Simulation summary

Crystal & Case & Theory & Remark & Result \\
\hline
(O$_2$)_i in a-InZnO (In:Zn = 1:2) & at a site beside a void where it rests at charge 0 as a triplet O2 molecule, with O bonded to no metal, and O bonded to Zn at 2.34 Å, Zn at 2.44 Å & HISS & a learned potential made the glass; not checked against measurements, and a related check on crystals missed; one site in one model; includes a lasting rearrangement of the glass & effective correlation energy U 0.68 eV \\
O vacancy near the interface of orthorhombic Hf$_{0.5}$Zr$_{0.5}$O$_2$(100) on amorphous SiO$_2$ & interface 2, 1.8 Å deep in orthorhombic Hf$_{0.5}$Zr$_{0.5}$O$_2$, 1 bonds to Hf and 2 to Zr & DFT-r2SCAN & one site in one model; the same calculation in HSE06 missed its lab check & effective correlation energy U_eff at charge state 0 0.86 eV; effective correlation energy U_eff at charge state -1 -0.06 eV \\